Calculated properties

RuCoNiAl (F4̄3m), neutral Al-on-Ni antisite (Al_Ni), 32-atom cell by GGA-PBEsol -> average outward movement of the atoms coordinating the defect site 0.020 Å, maximum atomic displacement in the host lattice 0.029 Å
SiC₃ (R3m), neutral C vacancy (V_C) (next to 3 C and 1 Si), under -0.75% of biaxial strain in the (0001) plane ({111} on the underlying cubic axes), 28-atom cell by GGA-PBEsol -> average outward movement of the atoms coordinating the defect site 0.099 Å, maximum atomic displacement in the host lattice 0.377 Å
AlTaO₄ (Pbcn), neutral O vacancy (V_O) (next to 2 Al and 1 Ta), 48-atom cell by r²SCAN -> average outward movement of the atoms coordinating the defect site -0.034 Å, maximum atomic displacement in the host lattice 0.112 Å
ordered ZnS₀.₅Se₀.₅ (P4̄m2), neutral Se-on-S antisite (Se_S), 32-atom cell by GGA-PBE -> average outward movement of the atoms coordinating the defect site 0.090 Å, maximum atomic displacement in the host lattice 0.090 Å
layered perovskite K₂NiF₄, neutral Ni vacancy (V_Ni), 28-atom cell by GGA-PBEsol -> average outward movement of the atoms coordinating the defect site 0.252 Å, maximum atomic displacement in the host lattice 0.358 Å
Cd3SeTe2 (I-4m2), neutral Se vacancy, 30-atom cell by GGA-PBEsol -> average outward movement of the atoms coordinating the defect site -0.273 Å, maximum atomic displacement in the host lattice 0.773 Å
ordered InP₀.₆Sb₀.₄ (Cm), neutral P-on-In antisite (P_In) (site 5 of 5), 30-atom cell by r²SCAN -> average outward movement of the atoms coordinating the defect site -0.119 Å, maximum atomic displacement in the host lattice 0.320 Å
WP (P6̄m2), neutral W vacancy (V_W), 36-atom cell by r²SCAN -> average outward movement of the atoms coordinating the defect site -0.047 Å, maximum atomic displacement in the host lattice 0.052 Å
double perovskite Ba₂LiOsO₆, neutral O vacancy (V_O), 30-atom cell by LDA -> average outward movement of the atoms coordinating the defect site 0.143 Å, maximum atomic displacement in the host lattice 0.403 Å
ordered AlP₀.₅As₀.₅ (P4̄m2), neutral As vacancy (V_As), 32-atom cell by GGA-PBE -> average outward movement of the atoms coordinating the defect site -0.266 Å, maximum atomic displacement in the host lattice 0.370 Å
GaAl2PAs2 (P3m1), neutral Al-on-P antisite, 24-atom cell by GGA-PBEsol -> average outward movement of the atoms coordinating the defect site 0.160 Å, maximum atomic displacement in the host lattice 0.164 Å
GaAlO₃ (P1), neutral O vacancy (V_O) (site 4 of 6), 30-atom cell by GGA-PBEsol -> average outward movement of the atoms coordinating the defect site -0.043 Å, maximum atomic displacement in the host lattice 0.129 Å
InGaAl2O6 (R3), neutral Al vacancy (site 2 of 2), 40-atom cell by GGA-PBEsol -> average outward movement of the atoms coordinating the defect site 0.241 Å, maximum atomic displacement in the host lattice 0.384 Å
HfTi₂N₃ (P3̄m1), neutral Ti vacancy (V_Ti), 24-atom cell by GGA-PBEsol -> average outward movement of the atoms coordinating the defect site 0.075 Å, maximum atomic displacement in the host lattice 0.095 Å
ThAl₃ (P6₃/mmc), neutral Al vacancy (V_Al), 24-atom cell by r²SCAN -> average outward movement of the atoms coordinating the defect site -0.014 Å, maximum atomic displacement in the host lattice 0.055 Å
Pt3Se4S2 (R3), neutral S-on-Se antisite (site 1 of 2), 36-atom cell by PBE+D3(BJ) -> average outward movement of the atoms coordinating the defect site -0.031 Å, maximum atomic displacement in the host lattice 0.037 Å
TaCo₂ (R3̄m), neutral Co vacancy (V_Co) (site 2 of 2), under +1% of biaxial strain in the (111) plane, 24-atom cell by GGA-PBEsol -> average outward movement of the atoms coordinating the defect site -0.069 Å, maximum atomic displacement in the host lattice 0.074 Å
Al₂CS (R3m), neutral Al vacancy (V_Al) (3-fold site), under -2% of biaxial strain in the (0001) plane (on the ordered crystal's own axes), 28-atom cell by GGA-PBE -> average outward movement of the atoms coordinating the defect site 0.240 Å, maximum atomic displacement in the host lattice 0.242 Å
CoSbS (P2₁3), neutral S-on-Sb antisite (S_Sb), 24-atom cell by r²SCAN -> average outward movement of the atoms coordinating the defect site -0.151 Å, maximum atomic displacement in the host lattice 0.171 Å
α-LiAlO2 (R-3m), neutral O vacancy, 28-atom cell by GGA-PBEsol -> average outward movement of the atoms coordinating the defect site 0.009 Å, maximum atomic displacement in the host lattice 0.054 Å
Sn2Si3 (Cm), neutral Si vacancy (site 1 of 6), 30-atom cell by GGA-PBEsol -> average outward movement of the atoms coordinating the defect site -0.453 Å, maximum atomic displacement in the host lattice 1.978 Å
Cu₂CoSnS₄ (I4̄2m), neutral Sn vacancy (V_Sn), 32-atom cell by GGA-PBEsol -> average outward movement of the atoms coordinating the defect site 0.017 Å, maximum atomic displacement in the host lattice 0.085 Å
SnCdSeTe (R3m), neutral Se vacancy (V_Se), 28-atom cell by r²SCAN -> average outward movement of the atoms coordinating the defect site -0.157 Å, maximum atomic displacement in the host lattice 0.567 Å
ordered Hf₀.₅Ti₀.₅O₂ (P2₁), neutral Ti vacancy (V_Ti), 24-atom cell by GGA-PBEsol -> average outward movement of the atoms coordinating the defect site 0.187 Å, maximum atomic displacement in the host lattice 0.339 Å